PBEsol run on tetragonal AgTi4 (I4/mmm) finished: volume = 16.6 Å3/atom
HISS run on tetragonal MnCo3Ga4 (P4/mmm), uniaxially strained by +3% along [001], zero transverse strain finished: theoretical electronic band gap = 0.00 eV
SevenNet-l3i5 (machine-learned potential) run on Cu2ZnSnS4 (I-4), +3% uniaxial strain along [001], other dimensions held finished: softest optical mode frequency at q = 0 (negative if unstable) = 70.40 cm-1
rMS-RPBEl run on hexagonal Cu6MgAl (P-6m2), at the lattice parameters of Cu6ZnAl finished: D(E) averaged from about 0.2 eV below to about 0.2 eV above EF = 0.316 states/eV per atom